Crystal & Symmetry & Case & Theory & Remark & Substitution energy [eV] \\
\hline
ordered In₀.₇₅Ga₀.₂₅As₀.₇₅Sb₀.₂₅ & R3m, no. 160 & substitutional germanium impurity at the gallium site, 1 out of 4 & PET-OMat-S (machine-learned potential) & - & 0.6 \\
La₂ScPd₄Sb₃ & C222, no. 21 & substitutional potassium impurity at the lanthanum site, 1 out of 6 & r2SCAN meta-GGA & - & 2.2 \\
HfW2MoSi8 & Fmmm & As substituting for Si (next to 1 Mo, 5 Si and 4 W), 1 in 16 & PET-OMAD-S (machine-learned potential) & - & 0.8 \\
sodium bifluoride & Pnnm, no. 58 & substitutional mercury impurity at the sodium site, 1 out of 8 & AM05 & doubtful: it includes the strain energy of another functional's geometry & 4.3 \\
Zn₇Se₂Te₅ & Cm, no. 8 & substitutional bismuth impurity at the tellurium site (site 1 of 5), 1 out of 15 & r2SCAN meta-GGA & - & 2.1 \\
Y₂Pt₃NiGe₄ & C222, no. 21 & substitutional gadolinium impurity at the yttrium site, 1 out of 6 & PET-OMat-S (machine-learned potential) & - & 0.0 \\
ordered TaSnS₃.₅Se₀.₅ & P3m1, no. 156 & substitutional antimony impurity at the sulfur site (site 1 of 7), 1 out of 28 & rVV10 & - & 2.0 \\
LaRh₂PtB & P2/m, no. 10 & substitutional hafnium impurity at the lanthanum site, 1 out of 6 & vdW-DF3-opt2 & doubtful: it includes the strain energy of another functional's geometry & 0.2 \\
HfSn₃S₂Se₆ & P2/m, no. 10 & substitutional chlorine impurity at the sulfur site, 1 out of 4 & DFT-LDA & doubtful: it includes the strain energy of another functional's geometry & -0.9 \\
M-yttrium tantalate & - & substitutional ruthenium impurity at the tantalum site, 1 out of 4 & DFT (PBEsol) & - & 8.0 \\
Ba₂MgH₆ & Fm3̄m, no. 225 & substitutional antimony impurity at the magnesium site, 1 out of 8 & r²SCAN+D3(BJ)-ATM & - & 5.0 \\
Ba₇Al₁₃ & P3̄m1, no. 164 & substitutional strontium impurity at the barium site (site 2 of 4), 1 out of 14 & SevenNet-l3i5 (machine-learned potential) & - & 0.0 \\